Tl3PbNi2F9 in P-3m1 by r2SCAN+U → EFG tensor eigenvalue V$_{zz}$ for Pb -11.0 ×10²¹ V/m², Pb quadrupolar asymmetry parameter η$_Q$ 0.00, EFG tensor eigenvalue V$_{zz}$ for Ni 0.125 ×10²¹ V/m², Ni quadrupolar asymmetry parameter η$_Q$ 0.00, absolute value of eQV_zz/h at the nickel nucleus 0.488 MHz, Ni NQR frequency ν$_{NQR}$ (highest line) 0.244 MHz